DFT results

compound  space group  case  method  remark  result
orthorhombic CoRhSiTi  Cmmm  -  r2SCAN  -  distance from Ti to its farthest first-shell neighbor 2.890 Å
orthorhombic C2TiZr2  Immm  +1% biaxial strain in the (001) plane  r2SCAN  -  distance from Ti to its farthest first-shell neighbor 2.225 Å; out-of-plane strain ε⊥ for the (001) orientation -0.401 %
TaTi3Co12  Immm  at 4.5 GPa  r2SCAN  doubtful  distance from Ti to its farthest first-shell neighbor 2.580 Å; ΔV/V -2.275 %
orthorhombic Ti2W5  Fmmm  -0.75% biaxial strain in the (001) plane  r2SCAN  -  distance from Ti to its farthest first-shell neighbor 2.769 Å; out-of-plane strain ε⊥ for the (001) orientation 0.649 %
FeB-type BTi  -  -1.2% biaxial strain in the (010) plane  r2SCAN  -  distance from Ti to its farthest first-shell neighbor 2.507 Å; out-of-plane strain ε⊥ for the (010) orientation 0.330 %
Ti4Ni4GeSi3  Pm  -0.5% uniaxial strain along [100]  PBEsol  -  distance from Ti to its farthest first-shell neighbor 3.220 Å; average lateral strain 0.137 %
orthorhombic Nb11Ti  Immm  at 8 GPa  r2SCAN  -  distance from Ti to its farthest first-shell neighbor 2.827 Å; ΔV/V -4.264 %
orthorhombic Co6TaTi  Pmm2  -2% biaxial strain in the (001) plane  PBEsol  -  distance from Ti to its farthest first-shell neighbor 2.660 Å; out-of-plane strain ε⊥ for the (001) orientation 2.102 %